We ran rVV10 on CSe2 (space group Pa-3) (at 2 GPa) and found that its enthalpy difference with respect to the P42/mnm structure is -17.27 meV/atom.
When CTe2 (space group Pbcn) (at 2 GPa) is calculated with PET-MAD-S 1.6 (machine-learned potential) (remark: doubtful: it includes the strain energy of another functional's geometry), the enthalpy difference with respect to the P42/mnm structure is -32.68 meV/atom.
When CS2 (space group Pbcn) (at 1.5 GPa) is calculated with r²SCAN+D3(BJ), the enthalpy difference with respect to the P42/mnm structure is -10.26 meV/atom.
When RhIn3 (space group Pnma) (at 4 GPa) is calculated with LDA (remark: doubtful: it includes the strain energy of another functional's geometry), the enthalpy difference with respect to the P42/mnm structure is -30.64 meV/atom.